Simulation summary

hydroxylated wurtzite ZnO(0001) (5.6 bridging OH/nm²), surface O atom (bonded to H and 2 Zn; accepting an H bond from O; 0.1 Å above the adsorbate-free surface's top heavy atom) beside reacted HF (split into F (on Zn) and H (on O)), coverage 0.92 per nm² | HSE06 ΔSCF on r2SCAN+rVV10 geometries (remark: its lab check passed, but had no case like this; the slab has an unscreened polarization field; the slab's own field lowers the top's lines by roughly 0.2 eV against the substrate's; other products may be lower) | O 1s binding energy (referenced to the vacuum level of the adsorbate-free surface, calibrated to one measured line) 534.66 eV | ΔE<sub>B</sub>(O 1s) relative to the substrate line 1.55 eV